crystal  case  method  remark  ⁶⁷Zn quadrupolar coupling constant C_Q [MHz]  asymmetry η_Q of the quadrupole coupling tensor
amorphous InGaZnO4 (cooled at 270 K/ps)  Zn atom (bonded to 4 O; 3.73 Å from the defect) at an O vacancy holding two H (charge 0; as two H on metals; the missing O was bonded to 2 Ga and 1 Zn; nearest metals Zn at 1.8 Å, Ga at 2.0 Å, Ga at 2.2 Å, In at 3.6 Å and Zn at 3.7 Å)  DFT (r2SCAN)  such values missed their lab check; a learned potential made the glass; includes a lasting rearrangement of the glass  28.3  0.87